Simulation summary

When LaCu<sub>2</sub>GeSi [I4mm, no. 107] is calculated with HISS, the C<sub>33</sub> is 159.8 GPa, the C<sub>44</sub> is 88.70 GPa, the Poisson's ratio (Hill) is 0.228, the longitudinal wave velocity of the polycrystalline aggregate is 5.363 km s⁻¹, the transverse acoustic velocity v<sub>T</sub> in polycrystalline form is 3.183 km s⁻¹ and the θ<sub>D</sub> from elastic constants is 403.6 K. When LaAu<sub>2</sub>Zn<sub>2</sub> [I4/mmm, no. 139] is calculated with vdW-DF-cx, the C<sub>33</sub> is 142.7 GPa, the C<sub>44</sub> is 33.17 GPa, the Poisson's ratio (Hill) is 0.381, the longitudinal wave velocity of the polycrystalline aggregate is 3.433 km s⁻¹, the transverse acoustic velocity v<sub>T</sub> in polycrystalline form is 1.508 km s⁻¹ and the θ<sub>D</sub> from elastic constants is 185.2 K. When MgLaY [I4mm, no. 107] is calculated with DFT-PBEsol, the C<sub>33</sub> is 41.67 GPa, the C<sub>44</sub> is 38.49 GPa, the intraband plasma frequency ω<sub>p</sub> (isotropic average) is 2.842 eV, the ab-plane unscreened plasma frequency is 3.114 eV, the Drude plasma energy ħω_p along the c axis is 2.200 eV and the product of resistivity and electron mean free path, averaged over directions is 15.96 10⁻¹⁶ Ω m². When RbCsSe [P4/nmm] is calculated with DFT-PBEsol, the C<sub>33</sub> is 32.27 GPa, the C<sub>44</sub> is 2.39 GPa, the Poisson's ratio (Hill) is 0.335, the longitudinal wave velocity of the polycrystalline aggregate is 2.162 km s⁻¹, the transverse acoustic velocity v<sub>T</sub> in polycrystalline form is 1.077 km s⁻¹ and the θ<sub>D</sub> from elastic constants is 104.2 K. When InGaBP<sub>3</sub> [P3m1, no. 156] is calculated with DFT-PBEsol, the C<sub>33</sub> is 219.8 GPa, the C<sub>44</sub> is 44.13 GPa, the Poisson's ratio (Hill) is 0.276, the hardness (Vickers, empirical estimate) is 7.007 GPa, the longitudinal wave velocity of the polycrystalline aggregate is 5.935 km s⁻¹ and the transverse acoustic velocity v<sub>T</sub> in polycrystalline form is 3.302 km s⁻¹. When Mo<sub>3</sub>S<sub>5</sub>Te [P3m1, no. 156] is calculated with rVV10, the C<sub>33</sub> is 51.82 GPa, the C<sub>44</sub> is 8.56 GPa and the Poisson's ratio (Hill) is 0.273. When Cs<sub>2</sub>AuCl [R3m, no. 160] is calculated with DFT-PBEsol, the C<sub>33</sub> is 23.56 GPa, the C<sub>44</sub> is 8.28 GPa, the Poisson's ratio (Hill) is 0.319, the longitudinal wave velocity of the polycrystalline aggregate is 1.971 km s⁻¹, the transverse acoustic velocity v<sub>T</sub> in polycrystalline form is 1.016 km s⁻¹ and the θ<sub>D</sub> from elastic constants is 96.85 K. When Zr3TaC2N2 [R-3m] is calculated with DFT-HSE06, the C<sub>33</sub> is 501.1 GPa, the C<sub>44</sub> is 211.9 GPa, the Poisson's ratio (Hill) is 0.223, the longitudinal wave velocity of the polycrystalline aggregate is 7.781 km s⁻¹, the transverse acoustic velocity v<sub>T</sub> in polycrystalline form is 4.646 km s⁻¹ and the θ<sub>D</sub> from elastic constants is 671.0 K. When Ti<sub>2</sub>SiSb<sub>3</sub> [P-4m2, no. 115] is calculated with DFT-PBEsol, the C<sub>33</sub> is 222.4 GPa, the C<sub>44</sub> is 66.80 GPa, the intraband plasma frequency ω<sub>p</sub> (isotropic average) is 2.904 eV, the ab-plane unscreened plasma frequency is 3.391 eV, the Drude plasma energy ħω_p along the c axis is 1.520 eV and the product of resistivity and electron mean free path, averaged over directions is 24.23 10⁻¹⁶ Ω m². We ran DFT-PBEsol on Ta<sub>3</sub>MoGa<sub>2</sub>C<sub>2</sub> [P3m1, no. 156] and found that its C<sub>33</sub> is 309.3 GPa, its C<sub>44</sub> is 155.8 GPa, its Poisson's ratio (Hill) is 0.262, its longitudinal wave velocity of the polycrystalline aggregate is 5.465 km s⁻¹, its transverse acoustic velocity v<sub>T</sub> in polycrystalline form is 3.106 km s⁻¹ and its θ<sub>D</sub> from elastic constants is 429.0 K. We ran DFT-PBEsol on Pd<sub>2</sub>NiGe<sub>4</sub> [R-3m, no. 166] and found that its C<sub>33</sub> is 232.8 GPa, its C<sub>44</sub> is 47.08 GPa, its Poisson's ratio (Hill) is 0.371, its longitudinal wave velocity of the polycrystalline aggregate is 4.648 km s⁻¹, its transverse acoustic velocity v<sub>T</sub> in polycrystalline form is 2.102 km s⁻¹ and its θ<sub>D</sub> from elastic constants is 279.0 K. We ran DFT-PBEsol on TaHf<sub>2</sub>AlB<sub>8</sub> [P6/mmm, no. 191] and found that its C<sub>33</sub> is 426.8 GPa, its C<sub>44</sub> is 114.2 GPa, its Poisson's ratio (Hill) is 0.214, its longitudinal wave velocity of the polycrystalline aggregate is 7.005 km s⁻¹, its transverse acoustic velocity v<sub>T</sub> in polycrystalline form is 4.225 km s⁻¹ and its θ<sub>D</sub> from elastic constants is 662.3 K.